DFT results

compound  space group  system  method  remark  result
C54 TiSi2  No. 70  (100) surface plane, film thickness 6.0 Å  r2SCAN  -  density of states within about 0.2 eV of the Fermi level 0.625 states/eV per atom
orthorhombic HfTaNbC3  No. 44  -  r2SCAN+D3(BJ)  -  density of states within about 0.2 eV of the Fermi level 0.277 states/eV per atom
D022 VNi3  I4/mmm  (100) surface, 3.5 Å film  PBEsol  -  density of states within about 0.2 eV of the Fermi level 1.546 states/eV per atom
In4GaAs2Bi3  I-4m2  -  r2SCAN  doubtful  density of states within about 0.2 eV of the Fermi level 0.064 states/eV per atom
Heusler MnCo2Sb  No. 225  (110) surface plane, film thickness 4.2 Å  r2SCAN+rVV10  -  density of states within about 0.2 eV of the Fermi level 0.777 states/eV per atom; spin polarisation near the Fermi level -53.71 %; largest spin moment on one atom 3.761 μB
orthorhombic PtNiGeSi  No. 31  -  AM05  -  density of states within about 0.2 eV of the Fermi level 0.290 states/eV per atom
orthorhombic Mg3NiC4  No. 71  (010) surface plane, film thickness 6.5 Å  PBEsol  -  density of states within about 0.2 eV of the Fermi level 0.444 states/eV per atom
tetragonal Cu2ZnPbS4  No. 82  (100) surface plane, film thickness 11.1 Å  PBE  -  density of states within about 0.2 eV of the Fermi level 0.514 states/eV per atom
tetragonal ZrCuSn2  No. 129  (100) surface plane, film thickness 4.1 Å  PBEsol  -  density of states within about 0.2 eV of the Fermi level 0.467 states/eV per atom
alpha-W  -  (110) surface plane, film thickness 13.4 Å  PBE  -  density of states within about 0.2 eV of the Fermi level 0.612 states/eV per atom
MgPb  R-3m  -  PBE  -  density of states within about 0.2 eV of the Fermi level 0.315 states/eV per atom; mean Fermi velocity 11.68 10⁵ m/s
orthorhombic Mo3Al  No. 71  (010) surface plane, film thickness 6.6 Å  LDA  -  density of states within about 0.2 eV of the Fermi level 0.888 states/eV per atom